Calculated properties

formula; space group; method; D(E) averaged from about 0.4 eV below to about 0.4 eV above E_F [states/eV per atom]; spin polarization around the Fermi energy [%]; largest atomic spin magnetic moment [μ_B]
Co-Ru-Cu compound CoRu2Cu; #123; DFT-PBEsol; 1.240; -7.96; 0.678